Calculated properties

At the MACE-MPA-0 (machine-learned potential) level, ordered Hf₀.₅Zr₀.₅N (space group P3̄m1, #164) shows an enthalpy of formation of -1.4 eV per atom.

According to GGA-PBE, Hf1 N2 Nb1 (space group P4/mmm, #123) has a theoretical density of 11.04 g/cm3, a mean distance to the closest neighbouring atom of 2.238 Å, a length of lattice vector a of 3.165 Å, a lattice parameter c of 4.494 Å and an average distance from the Nb site to its 6 nearest neighbors of 2.241 Å.